DFT results

HSE06 + spin-orbit coupling gives ZrOsSi (Pnma) a ratio of c-axis electrical conductivity to relaxation time at 300 K without doping of 3.5 ×10¹⁸ per Ω m s, a ratio of c-axis electrical conductivity to relaxation time at 600 K without doping of 10 ×10¹⁸ per Ω m s and a ratio of c-axis electrical conductivity to relaxation time at 900 K without doping of 17 ×10¹⁸ per Ω m s.